According to BLYP, ScBi3S6 [P21/m] (remark: doubtful: it includes the strain energy of another functional's geometry) has an energy of formation of -0.59 eV/atom.

According to PET-MAD-S 1.6+D3(BJ) (machine-learned potential), RbHS [No. 11] has an energy of formation of -0.96 eV/atom. Measurements on RbHS (R-3m) find a formation enthalpy of -62.4 kcal/mol (298 K).

At the PBEsol level, ScHfIr2 [No. 123] shows an energy of formation of -0.94 eV/atom.

At the SevenNet-l3i5 (machine-learned potential) level, BaMg2Ti2O7 [Cmm2] shows an energy of formation of -2.88 eV/atom.